DFT results

According to PBEsol on HSE06 geometries, the H_i defect in diamond cubic Si (Fd-3m) (S = 1/2 center, net charge 0, point symmetry ~D3d) (remark: this charge is never the stable one; probably depends on the cell's size) has a summed spin population Σρ(H) of 0.05 electrons and a summed spin population Σρ(Si) of 0.95 electrons.